First-principles data

Crystal & Symmetry & Case & Method & Density of electronic states g(E) within roughly 0.4 eV on either side of the Fermi level [states/eV per atom] \\
\hline
Pd6Ge2As & P31m & Si substituting for Ge, 1 in 12 & GGA-PBEsol & 0.242 \\
La2Rh4InSn3 & P-4m2 & - & HSE06 hybrid DFT & 0.531 \\